| Compound | Space group | Theory | Calculated bandgap [eV] |
|---|---|---|---|
| Cd3Zn2S4Te | R3m | r²SCAN0 | 2.09 |